Compound, Space group, System, Functional, Remark, Result, measured
monoclinic MnFe₃Au₂C₂, #6, -, PET-OMat-S (machine-learned potential), -, transverse speed of sound in a polycrystal 2.358 km/s; elastic Debye temperature 347.2 K, -
Mg3STe2, Imm2, -, DFT-PBEsol, -, volume 29 Å³/atom, -
cubic PtAlGe, #216, constrained to the PtAlSn lattice, DFT-r2SCAN, -, lowest optical phonon at the zone centre (negative if imaginary) 121.5 cm⁻¹, -
tetragonal YSc₂GaC, #123, -, AM05, -, computed band gap 0.0 eV, -
Ca3In2Al, P4/mmm, -, DFT-r2SCAN, -, energy of formation -0.4 eV/atom, -
monoclinic BaSn₂Te₃, #15, -, PET-OMat-S (machine-learned potential), -, bulk modulus 14 GPa, -
tetragonal PoGa₂S₄, #87, -, DFT-HSE06, -, computed band gap 2.5 eV, -
tetragonal CaMo₂O₄, #141, -, DFT-HSE06, -, computed smallest direct gap 2.326 eV; largest spin moment on one atom 1.791 μB, -
beta-TaNO, #14, ε_biax = +2% in the (001) plane, DFT-HSE06, -, computed band gap 3.0 eV, unstrained TaNO (P21/c): band gap = 2.29 eV
tetragonal CaPdAgSi₂, #119, -, DFT-HSE06, doubtful: it includes the strain energy of another functional's geometry, energy of formation -0.5 eV/atom, -
monoclinic IrSnTe₄, #12, -, DFT-PBEsol, -, density of states within about 0.2 eV of the Fermi level 0.405 states/eV per atom; shear modulus (Hill average) 23.51 GPa; Young's modulus (Hill average) 61.19 GPa; Poisson's ratio (Hill average) 0.301; longitudinal speed of sound in a polycrystal 3.143 km/s; transverse speed of sound in a polycrystal 1.675 km/s, -
trigonal Lu₂O₂Te, #164, ε_biax = -0.5% in the (101̄0) plane, PET-OMat-S (machine-learned potential), -, volume 18 Å³/atom, -
rhombohedral Sc₆TaO₁₂, #148, -, MACE-MPA-0 (machine-learned potential), -, elastic constant C44 76.47 GPa; Poisson's ratio (Hill average) 0.309; longitudinal speed of sound in a polycrystal 7.312 km/s; transverse speed of sound in a polycrystal 3.846 km/s; elastic Debye temperature 561.6 K, -
LiSnN, P63mc, -, DFT (LDA), -, volume 14 Å³/atom, -
orthorhombic V₂CuS₄, #44, -, PBEsol+DMFT, -, computed band gap 0.0 eV, "V2CuS4 (spinel, Fd-3m): band gap = 0 eV (a metal, no gap)"
tetragonal BaMgPd₂Zn, #119, -, AM05, doubtful: it includes the strain energy of another functional's geometry, energy of formation -0.5 eV/atom, -